DFT results

formula & symmetry & case & theory & remark & result \\
\hline
Pd2Ni & I4/mmm & spins ferromagnetic & r²SCAN & - & density of electronic states g(E) within roughly 0.4 eV on either side of the Fermi level 0.966 states/eV per atom; DOS spin polarization near E$_F$ -67.39 %; largest on-site spin moment 1.055 μB \\
Fe$_{16}$RuCo & C2/m, #12 & - & PBEsol & - & density of electronic states g(E) within roughly 0.4 eV on either side of the Fermi level 1.601 states/eV per atom \\
InPd$_6$Cr & P4/mmm, #123 & +1% uniaxial strain along [100] & PBEsol & - & density of electronic states g(E) within roughly 0.4 eV on either side of the Fermi level 0.913 states/eV per atom; largest on-site spin moment 2.770 μB; strain energy E$_s$ 0.425 meV per atom; tension-positive uniaxial stress 0.955 GPa \\
Fe$_3$Ni$_4$Co & I4/mmm, #139 & on the lattice of CoPt4Fe3 & HSE06 & doubtful: the cells may be in different spin or electronic states, so their differences needn't come from the stated change & density of electronic states g(E) within roughly 0.4 eV on either side of the Fermi level 0.407 states/eV per atom; DOS spin polarization near E$_F$ -35.78 % \\
Ta2CrFe & P42/mmc & - & PBEsol+SOC & - & density of electronic states g(E) within roughly 0.4 eV on either side of the Fermi level 0.788 states/eV per atom; largest on-site spin moment 0.498 μB; largest orbital moment magnitude on any atom 0.018 μB \\
TaV2Nb2Si10 & I4/mmm & - & PBEsol & - & density of electronic states g(E) within roughly 0.4 eV on either side of the Fermi level 0.374 states/eV per atom \\
W2MoSiC4 & P3m1 & -3% biaxial strain in the (0001) plane & HSE06 & - & density of electronic states g(E) within roughly 0.4 eV on either side of the Fermi level 0.360 states/eV per atom \\
PbGe$_5$Se$_8$ & C2/m, #12 & - & rVV10 & - & density of electronic states g(E) within roughly 0.4 eV on either side of the Fermi level 0.543 states/eV per atom \\
Ti6VAl5 & P2/m & - & PBEsol & - & density of electronic states g(E) within roughly 0.4 eV on either side of the Fermi level 0.951 states/eV per atom \\
Ti5Co6Ni & Immm & +2.25% shear strain between [010] and [100] & SCAN & - & density of electronic states g(E) within roughly 0.4 eV on either side of the Fermi level 0.732 states/eV per atom \\
AlRuO$_4$ & P2$_1$/c, #14 & - & r²SCAN & - & density of electronic states g(E) within roughly 0.4 eV on either side of the Fermi level 0.264 states/eV per atom; DOS spin polarization near E$_F$ 25.82 %; largest on-site spin moment 1.888 μB \\
Cd6STeSe4 & C2/m & - & optPBE-vdW & - & density of electronic states g(E) within roughly 0.4 eV on either side of the Fermi level 0.354 states/eV per atom \\
Re$_2$W$_2$S$_7$Se & P3m1, #156 & at 2 GPa & r2SCAN+rVV10 & - & density of electronic states g(E) within roughly 0.4 eV on either side of the Fermi level 0.451 states/eV per atom \\
PdGe$_2$ & Cmce, #64 & - & vdW-DF2 & - & density of electronic states g(E) within roughly 0.4 eV on either side of the Fermi level 0.351 states/eV per atom \\
Cu$_7$MgS$_5$Se$_3$ & P3m1, #156 & +0.5% biaxial strain in the (0001) plane & r²SCAN & - & density of electronic states g(E) within roughly 0.4 eV on either side of the Fermi level 0.760 states/eV per atom; strain energy E$_s$ 0.237 meV per atom; avg. in-plane stress (+ = tension) 0.515 GPa \\
Au7Pd2In2 & C2/m & - & LDA & - & density of electronic states g(E) within roughly 0.4 eV on either side of the Fermi level 0.392 states/eV per atom \\
Ba3SrFe2O6 & C2 & - & LDA & - & density of electronic states g(E) within roughly 0.4 eV on either side of the Fermi level 0.479 states/eV per atom; DOS spin polarization near E$_F$ -79.87 %; largest on-site spin moment 2.812 μB \\
SnPt$_3$Sb$_2$ & Cmcm, #63 & - & r2SCAN+rVV10+SOC & - & density of electronic states g(E) within roughly 0.4 eV on either side of the Fermi level 0.411 states/eV per atom \\
Ca4Ni4Si3Ge & R3 & - & HISS & - & density of electronic states g(E) within roughly 0.4 eV on either side of the Fermi level 0.220 states/eV per atom \\
Zn$_2$Au$_2$Ca$_3$Sb$_4$ & P-3m1, #164 & +2.4% biaxial strain in the (0001) plane, other dimensions held & r²SCAN & - & density of electronic states g(E) within roughly 0.4 eV on either side of the Fermi level 0.086 states/eV per atom; strain energy E$_s$ 14.47 meV per atom; avg. in-plane stress (+ = tension) 3.569 GPa \\
Sr3Sc2ZrO9 & P-3m1 & on the lattice of Ba3Sc2ZrO9 & PBEsol & - & density of electronic states g(E) within roughly 0.4 eV on either side of the Fermi level 0.747 states/eV per atom \\
Al$_4$NiMn$_3$ & Pmmm, #47 & - & r²SCAN & - & density of electronic states g(E) within roughly 0.4 eV on either side of the Fermi level 0.438 states/eV per atom; DOS spin polarization near E$_F$ -22.29 %; largest on-site spin moment 3.240 μB \\
Ni$_4$TiHf$_2$Ge$_4$ & Immm, #71 & +1.6% uniaxial strain along [010] & r2SCAN+rVV10 & - & density of electronic states g(E) within roughly 0.4 eV on either side of the Fermi level 0.409 states/eV per atom; strain energy E$_s$ 2.219 meV per atom; tension-positive uniaxial stress 3.228 GPa \\
PtMo$_2$NbTe$_8$ & P2/m, #10 & - & optB88-vdW & - & density of electronic states g(E) within roughly 0.4 eV on either side of the Fermi level 0.805 states/eV per atom \\